## reaction Al(Me-amd)* → Al* + Me-amd* on Al-terminated θ-CuAl2(001), Me-amd: N,N'-dimethylacetamidinate
harmonic transition-state theory on optB88-vdW//rev-vdW-DF2 results
remark: the same calculation in rev-vdW-DF2 missed its lab check on barriers
log10 of the forward rate coefficient in s⁻¹ at 200 °C: 9.3
log10 of the forward rate coefficient in s⁻¹ at 300 °C: 10.2
log10 of the forward rate coefficient in s⁻¹ at 400 °C: 10.8
log10 of the reverse rate constant in s⁻¹ at 300 °C, per site at unit coverages: 7.2

## CH3CCH2 + O → CH3CCH + OH reaction with all species adsorbed on Mo(110)
harmonic transition-state theory on RPBE//rev-vdW-DF2 results
remark: a lower path, on which other bonds change too, may exist
lg(kf/s⁻¹) at 200 °C, site-normalised, unit coverages: 1.1
lg(kf/s⁻¹) at 300 °C, site-normalised, unit coverages: 3.3
lg(kf/s⁻¹) at 400 °C, site-normalised, unit coverages: 4.8
log10 of the reverse rate constant in s⁻¹ at 300 °C, per site at unit coverages: 2.6

## the reaction SiCl3N(CH3)2* → SiCl2N(CH3)2* + Cl* on Si-terminated tetragonal MoSi2(112)
harmonic transition-state theory on RPBE//rev-vdW-DF2 results
remark: the saddle is mainly another motion than the bond's breaking; the reactant is unbound in this method, so this means little
log10 of the forward rate coefficient in s⁻¹ at 200 °C: 1.9
log10 of the forward rate coefficient in s⁻¹ at 300 °C: 3.7
log10 of the forward rate coefficient in s⁻¹ at 400 °C: 5.0

## reaction Ru(chd)(CO)3* → Ru(CO)3* + chd* on Ru(0001) precovered with 7.5 NH per nm², 1.59 nm² cell, chd: 1,3-cyclohexadiene
harmonic transition-state theory on rev-vdW-DF2 results
remark: this method missed its lab check on clean surfaces' barriers; only an estimate, as no saddle converged; may be too fast, as any rise to the separated fragments isn't counted
log10 of the forward rate coefficient in s⁻¹ at 200 °C: -4.0
log10 of the forward rate coefficient in s⁻¹ at 300 °C: -0.6
log10 of the forward rate coefficient in s⁻¹ at 400 °C: 1.8
log10 of the reactive sticking probability at 300 °C, assuming no blocking by the layer: 0.0

## decomposition of surface-bound SiH2Cl to surface-bound SiH2 and chlorine adatom on Rh(211)
harmonic transition-state theory on r2SCAN+rVV10//rev-vdW-DF2 results
remark: the same calculation in rev-vdW-DF2 missed its lab check on barriers; a bond is so stretched that an adsorbate may be little more than its pieces; the slab's lower magnetic state isn't used
log10 of the forward rate coefficient in s⁻¹ at 200 °C: 11.9
log10 of the forward rate coefficient in s⁻¹ at 300 °C: 12.0
log10 of the forward rate coefficient in s⁻¹ at 400 °C: 12.0

## step in which adsorbed CoCl2 and adsorbed SiH3 react to give adsorbed CoCl and adsorbed SiH3Cl on Co/Si-terminated CoSi(100)
harmonic transition-state theory on optB88-vdW//rev-vdW-DF2 results
remark: the same calculation in rev-vdW-DF2 missed its lab check on barriers
lg(kf/s⁻¹) at 200 °C, site-normalised, unit coverages: 4.5
lg(kf/s⁻¹) at 300 °C, site-normalised, unit coverages: 6.1
lg(kf/s⁻¹) at 400 °C, site-normalised, unit coverages: 7.1
log10 of the reverse rate constant in s⁻¹ at 300 °C, per site at unit coverages: 9.3

## protonation of adsorbed acac by CH3OH* to form Hacac* and CH3O* on Ir(211), Hacac: acetylacetone (enol), acac: acetylacetonate
harmonic transition-state theory on optB88-vdW//rev-vdW-DF2 results
remark: the same calculation in rev-vdW-DF2 missed its lab check on barriers
lg(kf/s⁻¹) at 200 °C, site-normalised, unit coverages: 7.2
lg(kf/s⁻¹) at 300 °C, site-normalised, unit coverages: 8.1
lg(kf/s⁻¹) at 400 °C, site-normalised, unit coverages: 8.7
log10 of the reverse rate constant in s⁻¹ at 300 °C, per site at unit coverages: 7.7

## BO_ads → B_ads + O_ads on Al3Ti(110), Al-terminated
harmonic transition-state theory on r2SCAN+rVV10//rev-vdW-DF2 results
remark: the same calculation in rev-vdW-DF2 missed its lab check on barriers
log10 of the forward rate coefficient in s⁻¹ at 200 °C: -1.9
log10 of the forward rate coefficient in s⁻¹ at 300 °C: 0.7
log10 of the forward rate coefficient in s⁻¹ at 400 °C: 2.5